DFT results

Formula; Symmetry; Functional; νH; Longitudinal wave velocity of the polycrystalline aggregate [km/s]; Transverse wave speed cT in a polycrystalline solid [km/s]; Debye temperature derived from elastic moduli [K]
ScRhZnAu; Pmmm; DFT (PBEsol); 0.356; 4.442; 2.097; 281.3
ScCu4Al; F-43m; DFT (PBEsol); 0.293; 5.777; 3.124; 436.4